Computed values

Crystal  Symmetry  Case  Method  Remark  Result
Sr2CoReO6  P21/c  (010) surface, 5.5 Å film  r²SCAN  not the ground state  maximum local spin moment 2.359 Bohr magnetons
InNbO4  P2/c  Na substituting for In, 1 in 4  r²SCAN  -  maximum local spin moment 0.438 Bohr magnetons
Ga16BiSe15  No. 156  -  DFT-LDA  doubtful  maximum local spin moment 0.141 Bohr magnetons
(110)-oriented Ag2Cu3F8 surface  No. 12  film thickness 5.1 Å  r2SCAN+rVV10  -  maximum local spin moment 0.763 Bohr magnetons
(11-20)-oriented Ti3CrN4 surface  No. 166  film thickness 5.9 Å  HSE  doubtful: the result may have an error that comes from the set-up or the analysis  maximum local spin moment 2.628 Bohr magnetons
LN-type zinc metatitanate  -  W_Ti center, 1 out of 8  r²SCAN  doubtful: two programs disagree under PBEsol  maximum local spin moment 1.143 Bohr magnetons
Co4B6O13  No. 217  -  rMS-RPBEl  not the ground state  maximum local spin moment 2.654 Bohr magnetons
Ca2CoCuO4  No. 65  -  HSE  doubtful  maximum local spin moment 2.668 Bohr magnetons
(101)-oriented Rb2OsCl4Br2 surface  No. 139  film thickness 11.6 Å  r²SCAN  -  maximum local spin moment 1.573 Bohr magnetons
Cs2ReFBr5  I4mm  (100) surface, 7.5 Å film  r²SCAN  not the ground state  maximum local spin moment 1.624 Bohr magnetons
TaMn4Zn  No. 216  -  r²SCAN  doubtful  maximum local spin moment 1.020 Bohr magnetons
(100)-oriented CdNiF4 surface  No. 65  film thickness 10.4 Å  r2SCAN+rVV10  -  maximum local spin moment 1.763 Bohr magnetons
TiMo2NbS8  No. 44  V_Mo (q = 0) center, 24 atoms per supercell  r²SCAN  -  maximum local spin moment 0.413 Bohr magnetons
InCrBF6  No. 1  -  r2SCAN+rVV10  -  maximum local spin moment 3.169 Bohr magnetons
Ni2PtF8  C2/m  (110) surface, 10.8 Å film  HSE  not the ground state  maximum local spin moment 1.800 Bohr magnetons
Ag2CrGaF8  No. 65  -  r²SCAN  -  maximum local spin moment 2.524 Bohr magnetons
Co2AsO4Cl  No. 11  -  r2SCAN+rVV10  -  maximum local spin moment 2.607 Bohr magnetons
RbCrI3  No. 12  -  HSE  -  maximum local spin moment 3.856 Bohr magnetons
MoInF6  R-3  -  r²SCAN  -  maximum local spin moment 2.002 Bohr magnetons
KFeCl4 (potassium tetrachloroferrate(III))  No. 14  (001) surface plane, film thickness 14.6 Å  GGA-PBEsol  -  maximum local spin moment 3.693 Bohr magnetons
In2Ga3P4Sb  No. 1  V_In (q = 0) center (site 1 of 2), 30 atoms per supercell  AM05  -  maximum local spin moment 0.280 Bohr magnetons
Ni3Sb4O6F6  No. 217  -  r2SCAN+rVV10  not the ground state  maximum local spin moment 1.760 Bohr magnetons
VPt3S3Se5  Cm  sheet, 1 layer  GGA-PBEsol  -  maximum local spin moment 1.364 Bohr magnetons
CaVF4  I41md  -  r²SCAN  -  maximum local spin moment 2.429 Bohr magnetons
CaCrP2O7  No. 2  -  r2SCAN+rVV10  not the ground state  maximum local spin moment 3.285 Bohr magnetons
MgMnVP2O8F2  No. 2  v_P (q = 0) center, 30 atoms per supercell  r2SCAN+rVV10  doubtful: the result may have an error that comes from the set-up or the analysis  maximum local spin moment 3.052 Bohr magnetons
(010)-oriented FeBi2HfO6 surface  No. 14  film thickness 6.0 Å  r²SCAN  -  maximum local spin moment 3.880 Bohr magnetons
(010)-oriented double perovskite In2MnNiO6 surface  -  film thickness 8.0 Å  vdW-DF2  -  maximum local spin moment 2.751 Bohr magnetons
Mn2TiS4  C2/m  (010) surface, 6.6 Å film  HSE  doubtful: the result may owe much to the strain of another method's geometry  maximum local spin moment 4.135 Bohr magnetons
(100)-oriented Ba2NiB2O6 surface  No. 12  film thickness 12.3 Å  AM05  -  maximum local spin moment 1.585 Bohr magnetons
Hf2VS4Te2  No. 12  2D sheet, 1 monolayer  PBEsol+SOC  -  maximum local spin moment 1.451 Bohr magnetons; max. abs. orbital moment on a single atom 0.038 Bohr magnetons
H6Cu3NiO6Cl2  No. 166  -  HSE  -  maximum local spin moment 1.730 Bohr magnetons